Calculations on Ga2IBr [Amm2] with G₀W₀@r²SCAN (with r²SCAN's spin-orbit coupling added) yield a computed E_g^dir (G0W0+SOC) of 1.56 eV and a computed difference between the direct and fundamental band gaps (G0W0+SOC) of 0.00 eV.